Simulation summary

HSE gives the (010) face of La8AuZn2 in C2/m (film thickness 7.8 Å) (remark: doubtful: it includes the strain energy of another functional's geometry) a surface energy of 0.8 J/m².
r²SCAN+D3(BJ) predicts that the (100) surface of Ti4Nb4Rh in I4/mmm (9.6 Å film) has a surface energy of 2.5 J/m².
GGA-PBEsol predicts that the (11-20) face of PdNiIn2Bi in P3m1 (film thickness 6.7 Å) has a surface energy of 0.8 J/m².
PET-OMAD-S (machine-learned potential) gives the (11-20) face of YGaN2 in P3m1 (film thickness 3.5 Å) a surface energy of 0.9 J/m².
r²SCAN predicts that the (110) face of GeSiC in I41md (film thickness 7.1 Å) has a surface energy of 1.3 J/m².
HSE gives the (100) face of Sb5Se5S2 in C2/m (film thickness 13.1 Å) (remark: doubtful: it includes the strain energy of another functional's geometry) a surface energy of 0.0 J/m².
HSE gives the (10-11) face of Au4In2Sb in R-3m (film thickness 9.3 Å) (remark: doubtful: it includes the strain energy of another functional's geometry) a surface energy of 0.3 J/m².
r²SCAN gives the (110) face of Ti2MoMn3 in P4/mmm (film thickness 6.2 Å) (remark: doubtful) a surface energy of 2.3 J/m².
HISS+SOC predicts that the (010) face of SrPt2InSb in P21/m (film thickness 9.0 Å) (remark: doubtful: it includes the strain energy of another functional's geometry) has a surface energy of 0.8 J/m².
r²SCAN gives the (10-10) face of Mg6La2Ge3 in P-62m (film thickness 21.3 Å) a surface energy of 1.0 J/m².
GGA-PBEsol gives the (110) face of Nb5Mo4Fe in P4/mmm (film thickness 9.0 Å) a surface energy of 2.7 J/m².
r²SCAN gives the (010) face of HfZrW2C4 in C2/m (film thickness 7.9 Å) a surface energy of 3.1 J/m².
GGA-PBEsol gives the (110) face of TaPt in P4/nmm (film thickness 9.4 Å) a surface energy of 2.3 J/m².
r²SCAN+SOC gives the (100) face of Zr3Ta2C5 in C2/m (film thickness 4.7 Å) (remark: doubtful: it includes the strain energy of another functional's geometry) a surface energy of 4.3 J/m².
MACE-MPA-0 (machine-learned potential) predicts that the (100) face of BaRu2Ge2 in Fddd (film thickness 11.0 Å) has a surface energy of 1.2 J/m².
HSEsol gives the (10-11) surface of MgCrO3 in R-3 (8.2 Å film) (remark: doubtful: it includes the strain energy of another functional's geometry) a surface energy of 1.1 J/m².
GGA-PBEsol gives the (111) face of Rb2WBr6 in Fm-3m (film thickness 17.9 Å) a surface energy of 0.1 J/m².
GGA-PBEsol predicts that the (100) face of Rb2PBr5 in I4mm (film thickness 7.7 Å) has a surface energy of 0.1 J/m².
GGA-PBEsol predicts that the (001) face of Hf2Ta2C3 in C2/m (film thickness 15.9 Å) has a surface energy of 2.7 J/m².
HSE predicts that the (11-20) face of Cr2GaC in R-3m (film thickness 8.5 Å) (remark: doubtful: it includes the strain energy of another functional's geometry) has a surface energy of 1.7 J/m².
r²SCAN+SOC gives the (0001) surface of Pt6Ga8Ge in R-3 (10.5 Å film) (remark: doubtful: it includes the strain energy of another functional's geometry) a surface energy of 1.2 J/m².
GGA-PBEsol gives the (010) face of MgLu2TiO6 in P21/c (film thickness 11.1 Å) a surface energy of 1.4 J/m².
r²SCAN gives the (11-20) face of LiAuC2 in P-6m2 (film thickness 13.1 Å) a surface energy of 0.3 J/m².
HSE gives the (11-20) face of HfNbCSn in P-3m1 (film thickness 4.9 Å) (remark: doubtful: it includes the strain energy of another functional's geometry) a surface energy of 2.2 J/m².
HSE predicts that the (10-10) face of Mg3Y3RhPd2 in P-62m (film thickness 12.6 Å) (remark: doubtful: it includes the strain energy of another functional's geometry) has a surface energy of 1.1 J/m².
GGA-PBEsol predicts that the (110) surface of ScZrP2 in P4/mmm (7.9 Å film) has a surface energy of 0.9 J/m².
HSE gives the (10-10) face of TiNb2Ru3 in P-3m1 (film thickness 11.4 Å) (remark: doubtful: it includes the strain energy of another functional's geometry) a surface energy of 2.4 J/m².
GGA-PBEsol predicts that the (0001) surface of CdSb2 in P-3m1 (16.4 Å film) has a surface energy of 0.9 J/m².
r²SCAN predicts that the (010) face of Pd3AgTe in P21/m (film thickness 9.4 Å) has a surface energy of 0.8 J/m².
GGA-PBEsol predicts that the (010) surface of BaSr4O5 in C2/m (3.7 Å film) has a surface energy of 0.8 J/m².
GGA-PBEsol gives the (100) face of K2CdGeSe4 in I-4 (film thickness 11.3 Å) a surface energy of 0.2 J/m².
SCAN+rVV10 gives the (110) face of GeO2 in C2/m (film thickness 11.3 Å) (remark: doubtful: it includes the strain energy of another functional's geometry) a surface energy of 2.1 J/m².